With HISS, we obtain for a Si dangling bond (backed by three O) with B in place of the Si near the interface of SiO2 on Si0.5Ge0.5(001) strained to Si (3.2 Å into the amorphous SiO2 from interface 2) (remark: one site in one model; shallow levels aren't counted) a thermodynamically stable charge state for all Fermi levels in the Si0.5Ge0.5 gap of 0.00 e.